Calculated properties

With r2SCAN+U, we obtain for Zn₂VO₄ (zinc vanadium oxide) [#74] (at 300 K) a frequency below which heat is carried (50%) of 60 cm-1 and a frequency below which heat is carried (90%) of 210 cm-1. With r2SCAN+rVV10, we obtain for BaSrCa₂Te₄ (barium strontium calcium telluride) [#10] (at 600 K) a frequency below which heat is carried (50%) of 43 cm-1 and a frequency below which heat is carried (90%) of 88 cm-1.